Calculated properties

According to PBEsol+D3, Lu2SO2 (space group Ima2) has a hole conductivity effective mass (directional harmonic mean) of 1.639 mₑ. According to LDA, a nanosheet of Ge2SSe (space group P2_1/m, no. 11) (3L) has a hole conductivity effective mass (directional harmonic mean) of 0.705 mₑ. At the GFN1-xTB (tight binding) level, SiC (space group Imm2, no. 44) shows a hole conductivity effective mass (directional harmonic mean) of 0.714 mₑ, a maximum phonon frequency at Γ (simulation cell) of 829.5 1/cm and a mixing energy relative to Si and C in the I4/mmm structure of 202.6 meV per atom. Experiment gives SiC (phase not stated) a hole mass of 1 m_e. According to PBEsol, Mg5Cd2Se7 (space group Immm) (remark: doubtful) has a hole conductivity effective mass (directional harmonic mean) of 0.862 mₑ. According to PBEsol, CsKPdCl4 (space group Imma) (remark: doubtful) has a hole conductivity effective mass (directional harmonic mean) of 4.188 mₑ. According to PBE, a nanosheet of PbS has a hole conductivity effective mass (directional harmonic mean) of 0.179 mₑ. At the LDA level, a sheet of Hf4ZrSe10 (space group C2/m) (2 layers) shows a hole conductivity effective mass (directional harmonic mean) of 0.158 mₑ. At the PBE level, Ba4ZrSnTi2O12 (space group Pmm2, no. 25) (remark: doubtful) shows a hole conductivity effective mass (directional harmonic mean) of 1.214 mₑ. According to LDA, Bi2SeSI2 (space group Pmc21) has a hole conductivity effective mass (directional harmonic mean) of 0.480 mₑ, a modulus of rigidity (Hill average) of 11.58 GPa, an E_Hill of 30.23 GPa, a maximum phonon frequency at Γ (simulation cell) of 266.6 1/cm, a ν_VRH of 0.305 and a longitudinal sound velocity v_l (polycrystalline) of 2.396 km s⁻¹. At the LDA level, AsPNb2O8 (space group Pc, no. 7) (remark: doubtful) shows a hole conductivity effective mass (directional harmonic mean) of 2.693 mₑ. According to rSCAN, Ti4PdPt3Si4 (space group P-43m, no. 215) has a hole conductivity effective mass (directional harmonic mean) of 0.752 mₑ. According to WC, quartz (SiO2) (space group P3_221, no. 154) (remark: doubtful) has a hole conductivity effective mass (directional harmonic mean) of 3.196 mₑ.